Computed values

formula & symmetry & system & functional & remark & result \\
\hline
acid–base equilibrium [Zn(C6H5N3)(H2O)5]²⁺ ⇌ H⁺ + [Zn(C6H4N3)(H2O)5]⁺ in aqueous medium & - & ligand, in any protonation state: benzotriazole & r2SCAN-D4/SMD//B3LYP-D4 with no outer waters and a literature proton hydration energy & the same calculation in ωB97M-V/SMD missed its lab check; the method's mean absolute error on like measurements is 4.0 log units & pKa at 25 °C 4.9 \\
amorphous InGaZnO4 of low density (5.53 g/cm³) & - & In atom (neighbours O at 2.08, 2.09, 2.12, 2.16 and 2.18 Å; nearest metal Zn at 2.94 Å; 5.31 Å from the defect) at an O vacancy (charge +1; the missing O was bonded to 3 In and 1 Zn; nearest metals In at 1.9 Å, Zn at 2.2 Å, In at 2.5 Å, In at 2.8 Å and In at 2.9 Å) & LAK on r2SCAN geometries & not checked against measurements; a learned potential made the glass; the isotropic part lacks core polarization; this form is never the stable one in HSE06 & isotropic ¹¹⁵In hyperfine coupling 132 MHz; principal ¹¹⁵In hyperfine value (smallest in size) 128 MHz; principal ¹¹⁵In hyperfine value (middle in size) 128 MHz; principal ¹¹⁵In hyperfine value (largest in size) 139 MHz \\
fluorinated rutile SnO2(110) (4.7 terminal F/nm², 4.7 bridging F/nm²) after replacement of 0.8 O/nm² with 2 F each & - & 1.29 nm² cell & RPBE//r2SCAN+rVV10 & a rebuilt layer, which a real surface needn't reach; sensitive to the slab's thickness & shift of the vacuum level from the unmodified surface (against the potential deep in the slab) -0.28 eV \\
TaZn2 & P63/mmc & r2SCAN structure & LAK + Boltzmann transport with a constant relaxation time & the same calculation in r2SCAN missed its lab check on Hall coefficients for a constant mean free path; the mean Hall coefficient's sign depends on the scattering that is assumed & ordinary weak-field Hall coefficient at 295 K (negative if electron-like) (field along a) -5.79 ×10⁻¹⁰ m³/C; ordinary weak-field Hall coefficient at 295 K (negative if electron-like) (field along c) -9.49 ×10⁻¹⁰ m³/C; ordinary weak-field Hall coefficient at 295 K (negative if electron-like) (averaged over directions) -7.02 ×10⁻¹⁰ m³/C \\
the gas-phase dissociation Ni(CO)3(py) → Ni(CO)3 + pyridine & - & py: pyridine & ωB97M-V//ωB97X-D3(BJ) & not checked against measurements & bond dissociation energy at 0 K 0.65 eV \\
hydroxylated α-cristobalite SiO2(101) (4.9 single silanols/nm²) & - & reaction OH* + BuSH → SBu* + H2O (BuSH = butanethiol), 1.63 nm² cell & r2SCAN+rVV10 & not checked against measurements & reaction energy (from the separated reactants to the separated products) 0.31 eV \\
gas-phase addition Ta((CH3)3CN)(N(CH3)2)3 + SiH4 → TaH(SiH3NC(CH3)3)(N(CH3)2)3 & - & - & ωB97X-D3(BJ) & - & Si-H distance (broken bond, in the product) 3.47 Å; Si-H Mayer bond order (broken bond, in the product) 0.00; Ta-H distance (new bond in the product) 1.78 Å; Ta-H Mayer bond order (new bond in the product) 0.99; Si-N distance (new bond in the product) 1.71 Å; Si-N Mayer bond order (new bond in the product) 1.05 \\
Σ13 (111) twist grain boundary in diamond-cubic Si & - & - & HSE & not checked against measurements; the cut leaves faces that lie above the crystal's plain ones & work of separation 2.75 J/m² \\